Crystal, Case, Method, Remark, Result
a-Si3N4 with 4.3 NH2/nm² and 4.3 NH/nm², "reaction [C2H3O2]* + Ru(tmm)(CO)3 → [C2H3O2]Ru(tmm)(CO)2* + CO (Ru(tmm)(CO)3 = tricarbonyl(trimethylenemethane)ruthenium) at a full inhibitor layer of acetic acid (bound by AcOH + NH2* → C2H3O2* + NH3; 4.3 per nm²), slab cell with a surface area of 1.16 nm²", r2SCAN+rVV10, not checked against measurements; an unconfirmed saddle; its edge-sharing tetrahedra may be unusually reactive; one patch of a glass that a learned potential made; the slab has a lower form, ΔE‡ relative to the separated reactants 1.32 eV; Ea from the adsorbed state 1.97 eV
bare W(110) surface, "reaction HfCp(NMe2)3 → C11H22HfN3* + H* (by C-H scission; HfCp(NMe2)3 = (cyclopentadienyl)tris(dimethylamido)hafnium) at a full inhibitor layer of 1,3-dimethylimidazol-2-ylidene (bound by IMe → C5H7N2* + ½ H2; 3.4 per nm²), slab cell with a surface area of 1.48 nm²", rev-vdW-DF2//r2SCAN+rVV10, not checked against measurements; an unconfirmed saddle, "ΔE‡ relative to the separated reactants 1.29 eV; Ea from the adsorbed state 2.00 eV; TS energy on the inhibited surface relative to that on the uninhibited surface, each at its best site 3.96 eV"
bare Ru(0001) surface, "reaction RuO4 → RuO3* + O* at a full inhibitor layer of pyridine (bound by pyridine → pyridine*; 2.5 per nm²), slab cell with a surface area of 1.57 nm²", rev-vdW-DF2//r2SCAN+rVV10, not checked against measurements; an unconfirmed saddle; its electronic state is in doubt; other bonds change too, "ΔE‡ relative to the separated reactants -2.56 eV; TS energy on the inhibited surface relative to that on the uninhibited surface, each at its best site 1.97 eV"
a-Al2O3 (7.2 OH/nm²), "reaction O-[C3H9Si]* + Hf(NMe2)4 → O-Hf(NMe2)3* + [C3H9Si]NMe2 (Hf(NMe2)4 = tetrakis(dimethylamido)hafnium) at a full inhibitor layer of (dimethylamino)trimethylsilane (bound by SiMe3(NMe2) + H* → SiC3H9* + C2H7N; 2.7 per nm²), slab cell with a surface area of 1.11 nm²", rev-vdW-DF2//r2SCAN+rVV10, "not checked against measurements; from a constrained structure, not a true saddle; one patch of a glass that a learned potential made; the slab has a lower form; the true top may be higher", ΔE‡ relative to the separated reactants 1.63 eV; Ea from the adsorbed state 2.32 eV
Si4O5N2 glass, "reaction Si-N + H2O → Si-OH + H-N of one molecule with one Si-N bond, for one typical Si–N bond of length 1.76 Å, Si bound to 3 O and 1 N, departing N bound to 3 Si, Si–N–Si angles of 111° and 119° to this bond", PBE0-D3(BJ) on r2SCAN+rVV10 geometries, "barely checked against measurements; a learned potential made the glass; probably about 0.2 eV too low, to judge by coupled cluster on molecules; the highest of 2 saddles", energy of the transition state with respect to the separated reactants (free molecule and glass) 1.55 eV; activation energy relative to the molecule's lowest-energy state next to the bond 1.82 eV
a-SiO2 (4.1 OH/nm²), "reaction O-H* + Mo(NMe2)4 → O-Mo(NMe2)3* + HNMe2 (Mo(NMe2)4 = tetrakis(dimethylamido)molybdenum) at a full inhibitor layer of acetic acid (bound by AcOH + OH* → C2H3O2* + H2O; 3.4 per nm²), slab cell with a surface area of 1.45 nm²", r2SCAN+rVV10, "not checked against measurements; from a constrained structure, not a true saddle; one patch of a glass that a learned potential made; the slab has a lower form", ΔE‡ relative to the separated reactants 0.25 eV; Ea from the adsorbed state 1.01 eV
bare Mo(110) surface, "reaction ZnEt2 → ZnEt* + Et* (ZnEt2 = diethylzinc) at a full inhibitor layer of (dimethylamino)trimethylsilane (bound by SiMe3(NMe2) → SiC5H14N* + ½ H2; 2.0 per nm²), slab cell with a surface area of 1.54 nm²", r2SCAN+rVV10, "not checked against measurements; a lower path may exist; from a constrained structure, not a true saddle; the inhibitors move aside, over an unknown barrier; the top may be a constrained point on the way into the layer", "ΔE‡ relative to the separated reactants -0.33 eV; TS energy on the inhibited surface relative to that on the uninhibited surface, each at its best site 1.69 eV"
Hf2Si2O5N2 glass, "reaction Si-O + H2O → Si-OH + H-O of one molecule with one Si-O bond, one bond picked for low ETS, r = 1.64 Å, attacked Si coordination: 3 O + 1 N, leaving O coordination: 1 Si + 2 Hf at 90°/138° to the bond", rev-vdW-DF2 on r2SCAN+rVV10 geometries, "barely checked against measurements; a learned potential made the glass; other bonds change too; probably about 0.2 eV too low, to judge by coupled cluster on molecules; the search is unsure in glasses with a metal; the attacked bond doesn't fully break", energy of the transition state with respect to the separated reactants (free molecule and glass) -0.08 eV
bare TiN(100), "reaction [C4H9S]* + Mo(C6H6)2 → [C4H9S]Mo(C6H6)* + C6H6 at a full inhibitor layer of butanethiol (bound by BuSH → C4H9S* + ½ H2; 5.6 per nm²), 1.78 nm² cell", optB88-vdW//r2SCAN+rVV10, "not checked against measurements; a structure isn't fully relaxed; from a constrained structure, not a true saddle; its electronic state is in doubt; the reference layer relaxed to a lower form", ΔE‡ relative to the separated reactants 5.32 eV
hydroxylated m-ZrO2(-111) with 4.5 × 10¹⁴ bridging OH/cm², "reaction [C4H10O3P]H* + HfCl4 → [C4H10O3P]HfCl3* + HCl at a full inhibitor layer of butylphosphonic acid (bound by BuPO3H2 + OH* → PC4H10O3* + H2O; 4.5 per nm²), slab cell with a surface area of 1.33 nm²", r2SCAN+rVV10, not checked against measurements; an unconfirmed saddle; the reference layer relaxed to a lower form, ΔE‡ relative to the separated reactants 0.13 eV; Ea from the adsorbed state 1.45 eV
amorphous Zn2SiO4, "reaction Zn-O + H2O → Zn-OH + H-O of one molecule with one Zn-O bond, lowest found in a search over such bonds", r2SCAN on r2SCAN+rVV10 geometries, "barely checked against measurements; a learned potential made the glass; probably about 0.2 eV too low, to judge by coupled cluster on molecules; the search is unsure in glasses with a metal; the molecule may have easier ways to react; the attacked bond doesn't fully break", energy of the transition state with respect to the separated reactants (free molecule and glass) -0.59 eV
amorphous HfO2 with 6.7 OH per nm², "reaction O-[C6H11]* + MoCl5 → O-MoCl4* + [C6H11]Cl at a full inhibitor layer of 3-hexyne (bound by hexyne + H* → C6H11*; 2.5 per nm²), 1.19 nm² cell", HSE06-D3(BJ)//r2SCAN+rVV10, not checked against measurements; an unconfirmed saddle; one patch of a glass that a learned potential made, ΔE‡ relative to the separated reactants 0.65 eV
bare Cu(111) surface, "reaction Hf(OiPr)4 → Hf(OiPr)3* + OiPr* (Hf(OiPr)4 = tetraisopropoxohafnium) at a full inhibitor layer of acetylacetone (enol) (bound by Hacac → C5H7O2* + ½ H2; 2.7 per nm²), slab cell with a surface area of 1.48 nm²", optB88-vdW//r2SCAN+rVV10, "not checked against measurements; an unconfirmed saddle; the inhibitors move aside, over an unknown barrier", "ΔE‡ relative to the separated reactants -0.80 eV; Ea from the adsorbed state 0.45 eV; TS energy on the inhibited surface relative to that on the uninhibited surface, each at its best site 0.31 eV"
methyl-terminated OSG (SiCOH) with Me/Si ≈ 0.33 (Si30C10O55H30 cell), "reaction Si-CH3 + H2O → Si-OH + CH4 of one molecule with one Si-CH3 bond, representative scissile bond of 1.83 Å, attacked Si center bearing 3 O and 1 C, departing C bearing 3 H and 1 Si, angled 110°, 111° and 111° from that bond", r2SCAN on r2SCAN+rVV10 geometries, "barely checked against measurements; the glass is a bond-switching model; probably about 0.2 eV too low, to judge by coupled cluster on molecules", energy of the transition state with respect to the separated reactants (free molecule and glass) 1.84 eV; activation energy relative to the molecule's lowest-energy state next to the bond 2.18 eV
organosilicate glass (SiCOH) with two methyl groups to three Si (modelled as Si27C18O45H54), "reaction Si-O + H2O → Si-OH + H-O of one molecule with one Si-O bond, at one 1.62 Å bond picked as typical, with the attacked Si bonded to 3 O and 1 C, and the leaving O to 2 Si at an angle of 150° to the bond", PBE0-D3(BJ) on r2SCAN+rVV10 geometries, "barely checked against measurements; the glass is a bond-switching model; probably about 0.2 eV too low, to judge by coupled cluster on molecules", energy of the transition state with respect to the separated reactants (free molecule and glass) 1.58 eV; activation energy relative to the molecule's lowest-energy state next to the bond 1.81 eV
In2O3 glass, "reaction In-O + H2O → In-OH + H-O of one molecule with one In-O bond, for one 2.23 Å bond chosen as representative, with 6 O around the In under attack and 4 In around the leaving O, at 101°, 103° and 114° to the bond", r2SCAN on r2SCAN+rVV10 geometries, "barely checked against measurements; a learned potential made the glass; other bonds change too; probably about 0.2 eV too low, to judge by coupled cluster on molecules; the search is unsure in glasses with a metal; includes a lasting rearrangement of the glass", energy of the transition state with respect to the separated reactants (free molecule and glass) 1.49 eV